Simulation summary

| compound | space group | method | cell volume per atom [Å³/atom] |
|---|---|---|---|
| Ti2NbGa3 | Cmmm | DFT-r2SCAN | 16 |
| monoclinic FeAg₃Br₆ | P2₁ | r²SCAN+U+rVV10 | 27 |
| TiPd2Zn3 | P4mm | DFT-r2SCAN | 15 |
| cubic Ni₂W₃N | P4₁32 | DFT-r2SCAN | 12 |
| monoclinic BeCsBr₃ | C2/m | r²SCAN+rVV10 | 32 |
| monoclinic SmCH | C2/m | DFT-r2SCAN | 14 |
| Cs3AuF7 | P4/mbm | DFT-r2SCAN | 21 |
| C11H13CuN5O4 | P-1 | r²SCAN+rVV10 | 9 |
| tetragonal CoCr₈ | I4/mmm | DFT-r2SCAN | 13 |
| rhombohedral CuCo₈Sc₃ | R3m | DFT-r2SCAN | 13 |
| TlCuMnTe2 | I-4m2 | r²SCAN+rVV10 | 26 |
| CaMgNi10 | Pmmm | DFT-r2SCAN | 13 |
| tetragonal PaTbGe₂O₈ | I4̄m2 | DFT-r2SCAN | 13 |
| monoclinic C₇H₇IO₃ | P2₁/c | r²SCAN+rVV10 | 10 |
| monoclinic Ni₂RaS₄ | P2₁/m | DFT-r2SCAN | 21 |
| monoclinic TcHg₂Br₈ | C2/m | r²SCAN+rVV10 | 30 |